| Compound | Symmetry | Case | Method | Remark | HSE06 ionization potential [eV] | HSE06 electron affinity [eV] |
|---|---|---|---|---|---|---|
| orthorhombic ordered Cs₁.₅K₀.₅WS₄(010) slab | Pbcn, no. 60 | against: water | HSE06, as a correction to r2SCAN+rVV10 | - | 5.39 | 2.48 |
| MgNiAl6V8O32 | R3 | (0001) surface | HSE06, as a correction to r2SCAN+rVV10 | - | 10.05 | 7.51 |
| NaAgSc2O4 | P2/m | (10-1) surface | HSE06, as a correction to r2SCAN+rVV10 | from the mean of two faces 0.7 eV apart | 5.07 | 1.38 |
| SrHf(BO3)2 | R-3 | (01-12) surface, against: GaN | HSE06, as a correction to r2SCAN | - | 8.51 | 1.47 |